gas-phase formation of WO(HCOO)Cl3 and HCl from WOCl4 and HCOOH by protonolysis by ωB97X-D3(BJ) => ΔS of reaction at 1 bar and 298 K -23.0 J/(mol K), ZPE contribution to the enthalpy of reaction -10.5 kJ/mol
gas-phase protolysis Ru(C2H5)Cp(CO)2 + CH3CH(CH3)OH → Ru(CH3CH(CH3)O)Cp(CO)2 + C2H6 by ωB97X-D3(BJ) => ΔS of reaction at 1 bar and 298 K -27.2 J/(mol K), ZPE contribution to the enthalpy of reaction -3.6 kJ/mol
gas-phase formation of HfF3I and HF from HfF4 and HI by protonolysis by ωB97X-D3(BJ) => ΔS of reaction at 1 bar and 298 K 7.4 J/(mol K), ZPE contribution to the enthalpy of reaction 6.9 kJ/mol
gas-phase reaction Hf(CH3)2Cp2 + B(OH)(OSiH3)2 → Hf(OB(OSiH3)2)(CH3)Cp2 + CH4, second reactant: a molecular model of boron's hydroxyl; surface modeled: silica by ωB97X-D3(BJ) => ΔS of reaction at 1 bar and 298 K -57.1 J/(mol K), ZPE contribution to the enthalpy of reaction 1.0 kJ/mol
gas-phase oxidative addition of N2H4 to Ru(tmm)(CO)2 to give Ru(NH2)2(tmm)(CO)2, tmm: trimethylenemethane by ωB97X-D3(BJ) (remark: a species has a lower, rearranged form) => ΔS of reaction at 1 bar and 298 K -131.6 J/(mol K), ZPE contribution to the enthalpy of reaction -14.3 kJ/mol
gas-phase formation of SiBr3Cl and HBr from SiBr4 and HCl by protonolysis by ωB97X-D3(BJ) => ΔS of reaction at 1 bar and 298 K 13.4 J/(mol K), ZPE contribution to the enthalpy of reaction -0.4 kJ/mol
gas-phase abstraction Ru(dmpd)2 + OH → Ru(CH3C(CH2)CHC(CH2)CH2)(dmpd) + H2O, dmpd: 2,4-dimethylpentadienyl by ωB97X-D3(BJ) => ΔS of reaction at 1 bar and 298 K 22.8 J/(mol K), ZPE contribution to the enthalpy of reaction -2.8 kJ/mol
formation of RuH(C6H6)(CH3O) from Ru(C6H6) and CH3OH by gas-phase oxidative addition by ωB97X-D3(BJ) (ωB97X-V for some structures) => ΔS of reaction at 1 bar and 298 K -167.6 J/(mol K), ZPE contribution to the enthalpy of reaction 1.3 kJ/mol
gas-phase ligand-exchange reaction AlF3 + SiH3N(CH3)2 → Al(N(CH3)2)F2 + SiH3F by ωB97X-D3(BJ) => ΔS of reaction at 1 bar and 298 K -7.5 J/(mol K), ZPE contribution to the enthalpy of reaction 0.4 kJ/mol
gas-phase addition reaction of MoO2I2 with NH3 giving Mo(NH2O)(OH)I2 by ωB97X-D3(BJ) => ΔS of reaction at 1 bar and 298 K -130.6 J/(mol K), ZPE contribution to the enthalpy of reaction 12.0 kJ/mol
gas-phase reaction Mo(MeCp)(CO)(NO) + cyclo[NHSiH2NHSiH2] → MoH(cyclo[NSiH2NHSiH2])(MeCp)(CO)(NO), second reactant: a molecular model of a silazane ring of two Si; surface modeled: silicon nitride by ωB97X-D3(BJ) (remark: a structure keeps a stray imaginary mode) => ΔS of reaction at 1 bar and 298 K -179.7 J/(mol K), ZPE contribution to the enthalpy of reaction -2.2 kJ/mol
gas-phase oxidative addition CuCp + Si2H6 → Cu(SiH3)2Cp by ωB97X-D3(BJ) (remark: the bond is only partly broken in the product) => ΔS of reaction at 1 bar and 298 K -136.8 J/(mol K), ZPE contribution to the enthalpy of reaction 8.7 kJ/mol